Simulation summary

a free-standing (001) film of 6 cation layers cut from polar orthorhombic (Pca21) ZrO2 (polar axis c, 1×2 cell, with 1 × (O²⁻ added on the positive face and O²⁻ taken off on the negative face) per 53 Å² cell) was studied in HSE06 on r2SCAN+rVV10 geometries (remark: not checked against measurements; rough, as the bare film leaves this phase), where its energy change relative to the bare film per pair of surface charges added (negative = favorable) equals 1.948 eV.

a freestanding HfO₂ membrane with (001) faces and 2 cation layers, derived from the polar oIII polymorph (Pca2_1) (polar axis [001], 2 H₂O added to each side of the 26 Å² surface cell, positive and negative refer to the as-cut polarization) was studied in one-shot HSE06 on r2SCAN+rVV10 orbitals and geometries (remark: the same calculation in r2SCAN+rVV10 missed its lab check; the film left that phase as it relaxed, and what it became depends on the search; rough, as the bare film leaves this phase), where its ΔE per adsorbed H₂O with respect to the clean film (negative when adsorption is favored) equals -1.120 eV.